{"compound": "Mg5Zn3In3", "space_group": "P1", "method": "r2SCAN meta-GGA", "per-atom electron population of the occupied Zn(3d) states": 10, "occupied Zn 3d band center relative to the Fermi level [eV]": -7.62, "per-atom electron population of the occupied In(5s) states": 1.6, "occupied In 5s band center relative to the Fermi level [eV]": -5.46, "per-atom electron population of the occupied In(5p) states": 3.1, "occupied In 5p band center relative to the Fermi level [eV]": -2.94}